Computed values

Task: estimate the PBEsol result for Ti5Co3Al2 [P4/mmm, #123] (remark: doubtful: it relaxed to a cell whose proportions differ from the given one's by over 8%).
Answer: net moment 0.15 μB per atom

Q: What does LDA give for Si substituting for In (site 2 of 2) in In2GaP3 [R3] (1 in 16) (remark: doubtful: it includes the strain energy of another functional's geometry)?
A: The substitution energy is 0.69 eV.

Task: estimate the LDA result for a N-on-S substitution (site 1 of 6) in Hg2Zn5S6Se [Cm, #8] (dopant: N, 16.7%) (remark: doubtful).
Answer: net spin moment of the cell 0.173 μB and largest spin moment on one atom 0.086 μB

Q: What does r2SCAN+D3(BJ) give for a Te-on-Se substitution in ordered ZrS1.5Se0.5 [C2/m, #12] (site fraction 1/6)?
A: The substitution energy is 0.90 eV.

Q: What does PBEsol give for Cu3TaSSe3 [R3m, #160]?
A: The hole mass (harmonic mean over directions) is 0.574 m_e, the shear modulus (Hill average) is 25.50 GPa, the Young's modulus (Hill average) is 63.32 GPa, the elastic constant C11 is 75.62 GPa, the elastic constant C12 is 22.53 GPa and the elastic constant C13 is 26.85 GPa.

Q: What does PBEsol give for an Al-on-Zn substitution in SrLa3Zn2 [P4/mmm, #123] (site fraction 1/8)?
A: The substitution energy is -0.16 eV.

Task: estimate the HSE06 result for a neutral K monovacancy in K2CdN12 [C2/m, #12] (supercell size: 45 atoms, reference: pure elements) (remark: doubtful: it includes the strain energy of another functional's geometry).
Answer: defect formation energy 4.66 eV

Task: estimate the PBEsol result for the Pd3Te2(100) surface [Cmcm, #63] (film thickness 7.8 Å) (remark: doubtful).
Answer: density of states within about 0.2 eV of the Fermi level 0.532 states/eV per atom

Task: estimate the r2SCAN+rVV10 result for Ag2GaBS4 [I-4, #82].
Answer: volume 18.5 Å³ per atom

Task: estimate the HSE06 result for a neutral Mg interstitial in MgAu8Al2 [P-1, #2] (supercell size: 33 atoms, reference: pure elements) (remark: doubtful: it includes the strain energy of another functional's geometry).
Answer: defect formation energy -0.47 eV

Task: estimate the r²SCAN result for the V2Pd(100) surface [P4/nmm, #129] (film thickness 5.9 Å) (remark: doubtful).
Answer: surface energy 2.19 J/m²

Task: estimate the r2SCAN+SOC result for Ti6CuAl2 [P-62m, #189].
Answer: energy of formation -0.23 eV per atom

Task: estimate the LDA result for ordered Sr0.5Ca0.5Ge2O5 [P1, #1].
Answer: hole mass (harmonic mean over directions) 2.616 m_e and energy of mixing from CaGe2O5 and SrGe2O5 in the P-1 structure 3.032 meV/atom

Q: What does PBEsol give for ZrAuGa [P-6m2]?
A: The volume is 18.1 Å³ per atom.

Task: estimate the PET-MAD-S 1.6 (machine-learned potential) result for LiSrP [P6_3/mmc, #194].
Answer: volume 22.2 Å³ per atom

Task: estimate the r²SCAN result for Ru2B3C [Fmm2, #42].
Answer: volume 8.8 Å³ per atom

Task: estimate the HSE06 result for a neutral Os interstitial in La6OsI10 [P-1, #2] (34-atom simulation cell).
Answer: largest shift of a host atom 0.725 Å

Task: estimate the LDA result for the Al3PAsSb(110) surface [C222_1, #20] (film thickness 11.0 Å) (remark: doubtful: it includes the strain energy of another functional's geometry).
Answer: surface energy 1.24 J/m²

Task: estimate the LDA result for the TaNb2Al9(100) surface [C2/m, #12] (film thickness 4.3 Å).
Answer: work function 4.12 eV

Task: estimate the MS-B86bl result for the ordered Hf0.5Ti1.5Ga(010) surface [Pmc2_1, #26] (film thickness 8.3 Å).
Answer: calculated band gap 0.00 eV

Task: estimate the N12 result for ordered Cd0.25Hg0.75S0.5Te0.25Se0.25 [Imm2, #44].
Answer: calculated band gap 0.00 eV

Task: estimate the HSE06 result for a Ga-on-Si substitution in β-Mg2SiO4 (site fraction 1/4).
Answer: lattice constant a 5.750 Å, lattice constant b 11.56 Å, lattice constant c 8.310 Å, mean distance from the doped site to its 4 nearest neighbours 1.858 Å and change in volume per atom 2.662 %

Task: estimate the r²SCAN result for SbVO4 [Cmc2_1, #36].
Answer: energy of formation -2.04 eV per atom

Task: estimate the LDA result for a neutral Sb interstitial in Pt12AuSb3 [P4/mmm, #123] (32-atom simulation cell) (remark: doubtful: the cell's symmetry or starting geometry may have kept it from a lower structure).
Answer: density of states within about 0.4 eV of the Fermi level 0.659 states/eV per atom

Q: What does HSE06 give for the (0001) surface of TiGe2 [P6222] (11.3 Å film)?
A: The calculated band gap is 0.00 eV.
In experiments on bulk TiGe2 (Fddd), the band gap is 0 eV (metallic, no gap).

Task: estimate the r²SCAN result for neutral O in an interstitial position in IrCo3Si2 [Pmc2_1, #26] (supercell size: 24 atoms, reference: pure elements).
Answer: defect formation energy 2.07 eV

Q: What does PBEsol give for Sr3Zn6Al3SiGe2 [C2, #5]?
A: The volume is 19.5 Å³ per atom.

Q: What does PBEsol give for the (100) surface of SrCu2AsSb [P4/nmm] (6.6 Å film)?
A: The work function is 4.07 eV.

Task: estimate the r²SCAN result for Li2Ti3O7 [P21/m].
Answer: lattice constant a 7.535 Å, lattice constant b 3.728 Å and lattice constant c 9.362 Å

Task: estimate the PBEsol result for a C-on-N substitution in ZnTiN2 [I-42d, #122] (site fraction 1/16).
Answer: net spin moment of the cell 1 μB and largest spin moment on one atom 0.319 μB

Task: estimate the r²SCAN result for VPt4Pd2 [C2/m, #12].
Answer: shortest distance between two atoms 2.682 Å

Task: estimate the PBEsol result for Ti2Hf3C3N2 [R3m, #160].
Answer: density of states within about 0.4 eV of the Fermi level 0.252 states/eV per atom